DFT results

Q: What does PET-OMat-S (machine-learned potential) give for a free-standing 2D crystal of Bi2Sb2As2Se2Te7?
A: The energy of mixing from Bi2Sb4Se2Te7 and Bi2As4Se2Te7 as such sheets is -1.594 meV/atom.